First-principles data

DFT (PBEsol) predicts that a Ge-on-B substitution (Ge_B) in SrB2PtO6 (R-3, no. 148) (1-in-8 replacement) has a total magnetic moment per cell of 1 Bohr magnetons and a maximum site-projected spin moment of 0.508 Bohr magnetons.